Simulation summary

Compound	System	Method	Remark	Electron affinity (EA) [eV]
SnSSe	atomically thin sheet, bilayer, one layer rotated by 180°, Se directly above S	PBEsol+D3	doubtful	5.73